Formula	Symmetry	Case	Theory	Remark	Result	lab value
MnCo4Ge6 (manganese cobalt germanide)	No. 121	(001) slab, 8.5 Å thick film	HISS	doubtful	work function Φ 5.4 eV	-
SiO2	No. 1	selenium-on-oxygen substitution (site 8 of 8), 1/40 substitution	DD-r2SCANH	-	computed widest DOS gap near the Fermi level EF 8.507 eV; computed HOMO-LUMO gap 8.507 eV	undoped SiO2 (amorphous, fused silica): band gap = 9.0 eV (298 K)
Ta2NbSiC4	P3m1	(11-20) surface, 4.9 Å film	HSE06	-	computed Eg 0.0 eV	-
CsMg4P2As	No. 123	silicon-on-arsenic substitution, 1/4 substitution	HSE06	-	computed widest DOS gap near the Fermi level EF 1.493 eV; computed HOMO-LUMO gap 0.000 eV; total magnetic moment per cell 1 Bohr magnetons; maximum site-projected spin moment 0.154 Bohr magnetons	-
intermetallic TiV5	No. 12	scandium-on-titanium substitution, 1/4 substitution	r2SCAN	-	N(E) within ~0.4 eV of EF 1.475 states/eV per atom	-
Ti2TaSb (titanium tantalum antimonide)	No. 131	neutral titanium-on-antimony antisite, supercell of 32 atoms	rev-vdW-DF2	-	N(E) within ~0.4 eV of EF 1.272 states/eV per atom	-
intermetallic Ni3PtAg5	No. 44	-	SevenNet-l3i5 (machine-learned potential)	-	K0 124 GPa	-
MgCdB4 (magnesium cadmium boride)	No. 47	-	HSE06	-	N(E) within ~0.4 eV of EF 0.155 states/eV per atom	-
intermetallic MgZrRhZn	No. 216	-	HSE06	doubtful: it includes the strain energy of another functional's geometry	E_f -0.5 eV atom⁻¹	-
YIn3Ir4O14 (yttrium indium iridium oxide)	No. 166	-	PBEsol	-	N(E) within ~0.4 eV of EF 0.529 states/eV per atom; degree of spin polarisation around EF -4.69 %; G_VRH 92.39 GPa; Hill Young's modulus EH 240.8 GPa; maximum zone-centre vibrational frequency of the computational cell 742.6 cm⁻¹; maximum site-projected spin moment 0.275 Bohr magnetons	-
(110) intermetallic Ti2RuNi2Al5 surface	No. 123	4.1 Å thick film	HSE06	-	magnetization M 0.2 Bohr magnetons per atom	-
β-InSe	-	zinc-on-selenium substitution, 1/16 substitution	vdW-DF2	doubtful: it includes the strain energy of another functional's geometry	substitution energy E_sub 2.0 eV	-